First-principles data

[optB86b-vdW] stack of MoSe2, WSe2 and WSe2 (bottom to top) in AbA CaC BcB stacking, bottom-up stacking notation, uppercase anions, strained into a commensurate 1×1 cell (remark: not checked against measurements): VB edge position relative to E_vac on the upper side = -5.062 eV, EC − E_vac,top = -3.927 eV
[DFT-PBEsol] monolayer NbOBr2 (NbOI2 type), under +1% biaxial strain, relaxed from a polar initial structure (remark: not checked against measurements): VB edge position relative to E_vac on the upper side = -5.614 eV, EC − E_vac,top = -4.773 eV
[HSE06 on r²SCAN+rVV10 geometries] R-stacked bilayer of trigonal prismatic WS2 with the top-layer anions directly above the bottom-layer metal atoms, with +1% biaxial strain applied, stacking notation starts at the bottom, capitals mark anions (remark: not checked against measurements): VBM at Γ relative to the vacuum level above = -5.694 eV, fraction of the VBM state localized on layer 1 from the bottom = 47 %, fraction of the VBM state localized on layer 2 from the bottom = 53 %, K-valley conduction band edge Ec relative to the vacuum level on the upper side = -4.057 eV, contribution of layer 1 from the bottom to the conduction band minimum = 100 %, contribution of layer 2 from the bottom to the conduction band minimum = 0.00 %
[rev-vdW-DF2 with spin-orbit coupling] vertical stack of monolayer HfSe2 (top) and polar monolayer CuInP2Se6 (bottom), HfSe2 on the polar layer's Cu-free face, √3×√3 on 1×1 cells twisted by 30°, polar layer strained to fit with its dipole pointing away from the interface (remark: not checked against measurements): valence band maximum relative to the vacuum above (at Γ in the supercell's folded zone) = -5.492 eV, fraction of the VBM state localized on layer 1 from the bottom = 0.00 %, fraction of the VBM state localized on layer 2 from the bottom = 100 %, conduction band minimum relative to the vacuum above (at M in the supercell's folded zone) = -5.188 eV, contribution of layer 1 from the bottom to the conduction band minimum = 3 %, contribution of layer 2 from the bottom to the conduction band minimum = 97 %
[optB86b-vdW] few-layer WSe2 (N = 4, stacking order AbA BcB CbC BaB), stacking order: bottom → top, anions: uppercase (remark: not checked against measurements): VB edge position relative to E_vac on the upper side = -5.118 eV, EC − E_vac,top = -4.009 eV
[HSE06 on r²SCAN+rVV10 geometries] 5-layer stack of BN in Ab Bc Cb Ac Ca stacking, stacking order: bottom → top, anions: uppercase (remark: not checked against measurements): VBM relative to the vacuum level above (at 0.95 of the way from Γ to K) = -6.625 eV, fraction of the VBM state localized on layer 1 from the bottom = 0.00 %, fraction of the VBM state localized on layer 2 from the bottom = 0.00 %, fraction of the VBM state localized on layer 3 from the bottom = 1 %, fraction of the VBM state localized on layer 4 from the bottom = 38 %, fraction of the VBM state localized on layer 5 from the bottom = 61 %
[HSE06 on r²SCAN+rVV10 geometries] AbC BaC-stacked antiparallel heterobilayer of SnS2 on ZrS2, bottom-up stacking notation, uppercase anions, strained into a commensurate 1×1 cell (remark: not checked against measurements): VBM at Γ relative to the vacuum level above = -7.120 eV, fraction of the VBM state localized on layer 1 from the bottom = 99 %, fraction of the VBM state localized on layer 2 from the bottom = 1 %, conduction band minimum at M relative to the top vacuum level = -5.205 eV, contribution of layer 1 from the bottom to the conduction band minimum = 80 %, contribution of layer 2 from the bottom to the conduction band minimum = 20 %
[HSE06 on r²SCAN+rVV10 geometries] a parallel bilayer of GaS in AbbA BccB stacking, sites lettered from the bottom, anions in capitals (remark: not checked against measurements): VBM relative to the vacuum level above (at 0.17 of the way from Γ to K) = -6.504 eV, fraction of the VBM state localized on layer 1 from the bottom = 50 %, fraction of the VBM state localized on layer 2 from the bottom = 50 %, conduction band minimum at M relative to the top vacuum level = -3.648 eV, contribution of layer 1 from the bottom to the conduction band minimum = 48 %, contribution of layer 2 from the bottom to the conduction band minimum = 52 %
[DFT-r2SCAN] single layer of SnS-type SnS, uniaxial strain ε = +4% (zigzag), other in-plane axis fixed, optimized from a polar initial guess (remark: not checked against measurements): VB edge position relative to E_vac on the upper side = -5.099 eV, EC − E_vac,top = -3.030 eV
[r²SCAN+rVV10] a bilayer of WSSe (Se-W-S from the bottom) on MoSe2 in AbA CaC stacking, sites lettered from the bottom, anions in capitals, strained to a common lattice (remark: not checked against measurements): VBM at Γ relative to the vacuum level above = -5.844 eV, fraction of the VBM state localized on layer 1 from the bottom = 17 %, fraction of the VBM state localized on layer 2 from the bottom = 83 %, vacuum-aligned CBM at fractional position 0.55 along Γ→K (top-side vacuum reference) = -4.502 eV, contribution of layer 1 from the bottom to the conduction band minimum = 83 %, contribution of layer 2 from the bottom to the conduction band minimum = 17 %
[r²SCAN+rVV10] bilayer of α-In2Se3-type In2S3 (fourfold side up) on α-In2Se3-type In2S3 (fourfold side down) in AbBcA CaBbC stacking, stacking order: bottom → top, anions: uppercase (remark: not checked against measurements): VBM relative to the vacuum level above (at 0.36 of the way from Γ to K) = -5.698 eV, fraction of the VBM state localized on layer 1 from the bottom = 50 %, fraction of the VBM state localized on layer 2 from the bottom = 50 %, E_CBM(Γ) − E_vac (top side) = -4.238 eV, contribution of layer 1 from the bottom to the conduction band minimum = 50 %, contribution of layer 2 from the bottom to the conduction band minimum = 50 %
[rev-vdW-DF2] 3-layer stack of InSe in AbbA BccB CbbC stacking, stacking order: bottom → top, anions: uppercase (remark: not checked against measurements): VB edge position relative to E_vac on the upper side = -5.719 eV, EC − E_vac,top = -4.986 eV